First-principles data

crystal & case & functional & remark & mean in-plane stress σ$_∥$ (positive = tensile) [GPa] \\
\hline
bcc elemental sodium & (111) plane strained biaxially by -0.75% & HISS & doubtful: differences from other cells or methods may come from unequal k-meshes, smearings or other settings & -0.146 \\